Computed values

crystal & space group & system & method & remark & result \\
\hline
MgSbZr & - & slab model of the (100) surface, thickness ≈ 11 Å, indices referred to the ordered cell, Cd substituted for the outermost Mg & DFT (PBEsol) & - & density of states within about 0.2 eV of the Fermi level 0.440 states/eV per atom \\
GaNb & I4$_{1}$/amd & (101)-oriented surface, film 10.7 angstroms in thickness & HSE06 hybrid DFT & - & density of states within about 0.2 eV of the Fermi level 0.357 states/eV per atom \\
CuInPd$_{4}$ & C2/m & - & DFT (PBEsol) & - & density of states within about 0.2 eV of the Fermi level 0.442 states/eV per atom; shear modulus (Hill average) 48.64 GPa; Young's modulus (Hill average) 133.6 GPa; Poisson's ratio (Hill average) 0.373; longitudinal speed of sound in a polycrystal 4.617 km/s; transverse speed of sound in a polycrystal 2.076 km/s \\
AuPt$_{2}$Sr$_{6}$ & P-31m & (11-20)-oriented surface, film 14.8 angstroms in thickness & SOGGA & doubtful & density of states within about 0.2 eV of the Fermi level 0.539 states/eV per atom \\
RhPt2Pd8 & C2/m & (001) surface, 5.9 Å film & SOGGA & - & density of states within about 0.2 eV of the Fermi level 2.168 states/eV per atom \\
GeIrSe & - & slab model of the (001) surface, thickness ≈ 14 Å, indices referred to the ordered cell, S substituted for the outermost Se & DFT (PBEsol) & - & density of states within about 0.2 eV of the Fermi level 0.240 states/eV per atom \\
Mg2InBi & Pmmn & - & HSE06 hybrid DFT & doubtful & density of states within about 0.2 eV of the Fermi level 0.366 states/eV per atom \\
YbIn3 & Pm-3m & - & WC & - & density of states within about 0.2 eV of the Fermi level 0.579 states/eV per atom; mean Fermi velocity 6.162 10⁵ m/s \\